First-principles data

We ran AM05 on tetragonal AuIn2 (space group #140) and found that its DOS within ~0.4 eV of EF is 0.368 states/eV per atom.
When tetragonal Pt6AuGa (space group #123) is calculated with GAM, the DOS within ~0.4 eV of EF is 0.897 states/eV per atom.
When cubic Ti3Ga2N (space group #213) is calculated with SOGGA, the DOS within ~0.4 eV of EF is 0.706 states/eV per atom.
We ran r2SCAN on As substituting for Si in Mg2LaSi2 (space group I4/mmm) (10% As) and found that its DOS within ~0.4 eV of EF is 0.386 states/eV per atom.
When a cadmium atom occupying a bismuth lattice site in trigonal PdSn6Bi2 (space group #157) (1 of 6 replaced) is calculated with PBEsol, the DOS within ~0.4 eV of EF is 0.439 states/eV per atom.
We ran rVV10 on neutral antisite molybdenum on the tellurium sublattice (site 1 of 4) in monoclinic TiMo3Te8 (space group #8) (supercell size: 24 atoms) and found that its DOS within ~0.4 eV of EF is 0.391 states/eV per atom.
We ran r2SCAN+SOC on a neutral vacant tin site (next to 3 Rh) in hexagonal Mg4IrRhSn2 (space group #187) (supercell size: 32 atoms) and found that its DOS within ~0.4 eV of EF is 0.423 states/eV per atom.
When neutral antisite zirconium on the copper sublattice in trigonal ZrNiCuAl (space group #164) (supercell size: 32 atoms) is calculated with BEEF-vdW, the DOS within ~0.4 eV of EF is 0.627 states/eV per atom.
We ran r2SCAN-L on a neutral Mg vacancy (8-fold site) in Mg3Pd4Sb (space group R-3m) (32-atom cell) and found that its DOS within ~0.4 eV of EF is 0.341 states/eV per atom.
We ran r2SCAN on PdPtCuAl (space group Fmmm) and found that its DOS within ~0.4 eV of EF is 0.250 states/eV per atom, its Hill shear modulus is 66.09 GPa, its E_Hill is 178.2 GPa, its ΔE_mix vs. Pmmm Pt2CuAl and Pmmm Pd2CuAl is -14.58 meV atom⁻¹, its Poisson's ratio (Voigt–Reuss–Hill average) is 0.348 and its longitudinal wave speed cL in a polycrystal is 4.874 km/s.
When neutral carbon in an interstitial position in monoclinic Cu3Si (space group #12) (supercell size: 32 atoms) is calculated with HSE03, the DOS within ~0.4 eV of EF is 0.218 states/eV per atom.
We ran r2SCAN+SOC on a copper atom occupying a gold lattice site (14-fold site) in tetragonal CaAu6Si2 (space group #123) (1 of 24 replaced) and found that its DOS within ~0.4 eV of EF is 0.288 states/eV per atom.
We ran PBEsol on Pb substituting for Ge in La4GeAs2 (space group I-42d) (1 in 4) and found that its DOS within ~0.4 eV of EF is 0.775 states/eV per atom.
When neutral hydrogen in an interstitial position in cubic RhCu7 (space group #225) (supercell size: 32 atoms) is calculated with LDA, the DOS within ~0.4 eV of EF is 0.422 states/eV per atom.
We ran SOGGA on a neutral vacant silver site (site 3 of 3) in rhombohedral Ag6Cu (space group #166) (supercell size: 28 atoms) and found that its DOS within ~0.4 eV of EF is 0.276 states/eV per atom.
We ran r2SCAN on a neutral vacant molybdenum site in trigonal HfMoN (space group #156) (supercell size: 27 atoms) and found that its DOS within ~0.4 eV of EF is 0.365 states/eV per atom.